Calculations on electron carriers in In4GeSb2Te [I-42m, no. 121] with r2SCAN with spin–orbit coupling (remark: The undoped crystal's own electrons and holes change the coefficient by 10 μV/K or more up to 10¹⁸ per cm³ at 600 K and up to 10¹⁹ at 900 K, and the second set's often at heavier doping and lower temperature too. Those values hang on the gap, and on giving electrons and holes the same relaxation time. r2SCAN usually makes a gap too narrow. HSE06 gives these bands a gap of 0.22 eV) yield a Seebeck coefficient (1e+18 cm⁻³ doping, 900 K) of -82 uV/K and a Seebeck coefficient (1e+19 cm⁻³ doping, 900 K) of -118 uV/K.

Calculations on holes in BiGa3(BO3)4 [R32, no. 155] with r2SCAN with spin–orbit coupling yield a Seebeck coefficient (1e+18 cm⁻³ doping, 900 K) of 756 uV/K, a Seebeck coefficient (1e+19 cm⁻³ doping, 900 K) of 558 uV/K, a Seebeck coefficient (1e+20 cm⁻³ doping, 900 K) of 359 uV/K and a Seebeck coefficient (1e+21 cm⁻³ doping, 900 K) of 164 uV/K.

Calculations on holes in scheelite-type samarium arsenate with hybrid DFT (HSE06) yield a Seebeck coefficient (1e+18 cm⁻³ doping, 900 K) of 877 uV/K, a Seebeck coefficient (1e+19 cm⁻³ doping, 900 K) of 678 uV/K, a Seebeck coefficient (1e+20 cm⁻³ doping, 900 K) of 480 uV/K and a Seebeck coefficient (1e+21 cm⁻³ doping, 900 K) of 284 uV/K.

Calculations on holes in K2NaYF6 [Fm-3m] with r2SCAN with spin–orbit coupling (remark: The holes are so heavy that they may hop rather than move in bands, which the calculation assumes) yield a Seebeck coefficient (1e+18 cm⁻³ doping, 900 K) of 907 uV/K, a Seebeck coefficient (1e+19 cm⁻³ doping, 900 K) of 709 uV/K, a Seebeck coefficient (1e+20 cm⁻³ doping, 900 K) of 510 uV/K and a Seebeck coefficient (1e+21 cm⁻³ doping, 900 K) of 312 uV/K.